Calculated properties

glassy Ge<sub>0.6</sub>Bi<sub>0.34</sub>Si<sub>0.06</sub>O<sub>1.83</sub> by DFT (r2SCAN) (remark: a learned potential made the glass) => static dielectric constant 13.409